Computed values

GeSe₂ (P-3m1), gap: HSE06, wavelength: 365, period: 100, width: 30, height: 150 / an index that was given by hand (remark: with an index that was given by hand) / ER of the wire-grid polarizer (WGP) at 365 nm: 19.9 dB / WGP transmission T (λ = 365 nm): 70 % / thin-film refractive index (n) at λ = 365 nm: 3.04 / film extinction coefficient at 365 nm: 1.32
LiGdSn2 (P4/mmm) / Meep, on r²SCAN / ER of the wire-grid polarizer (WGP) at 365 nm: 23.4 dB / WGP transmission T (λ = 365 nm): 65 %
Ti₃Pd₄ (I4/mmm) / Meep, on r²SCAN / ER of the wire-grid polarizer (WGP) at 365 nm: 38.8 dB / WGP transmission T (λ = 365 nm): 65 %
YBiCr₂O₈ (F222), gap: own, wavelength: 365, period: 100, width: 30, height: 150 / Meep, on r²SCAN+U / ER of the wire-grid polarizer (WGP) at 365 nm: 5.3 dB / WGP transmission T (λ = 365 nm): 85 %
Ba6IrO2 (C2/m), gap: HSE06, wavelength: 365, period: 100, width: 30, height: 150 / Meep, on r²SCAN / ER of the wire-grid polarizer (WGP) at 365 nm: 14.4 dB / WGP transmission T (λ = 365 nm): 63 %
Ti₂V (I4/mmm), gap: HSE06, wavelength: 365, period: 100, width: 30, height: 150 / Meep, on PBEsol / ER of the wire-grid polarizer (WGP) at 365 nm: 40.5 dB / WGP transmission T (λ = 365 nm): 65 %
MnIrO4 (Cmmm) / Meep, on r²SCAN+rVV10 / ER of the wire-grid polarizer (WGP) at 365 nm: 13.3 dB / WGP transmission T (λ = 365 nm): 62 %
MnAl₂Si (P4₂/mnm) / Meep, on r²SCAN with the gap of HSE06 / ER of the wire-grid polarizer (WGP) at 365 nm: 41.5 dB / WGP transmission T (λ = 365 nm): 61 %
ZrTaO₄ (P2₁/c) / Meep, on r²SCAN / ER of the wire-grid polarizer (WGP) at 365 nm: 0.2 dB / WGP transmission T (λ = 365 nm): 96 %
Pd₄Cu (I4/mmm), gap: HSE06, wavelength: 365, period: 100, width: 30, height: 150 / Meep, on PBEsol / ER of the wire-grid polarizer (WGP) at 365 nm: 23.0 dB / WGP transmission T (λ = 365 nm): 68 %
Pt₂Cu (Pnma) / Meep, on r²SCAN / ER of the wire-grid polarizer (WGP) at 365 nm: 24.3 dB / WGP transmission T (λ = 365 nm): 68 %
Ba₇Bi₃O₂ (I4/mmm) / Meep, on r²SCAN / ER of the wire-grid polarizer (WGP) at 365 nm: 22.7 dB / WGP transmission T (λ = 365 nm): 67 %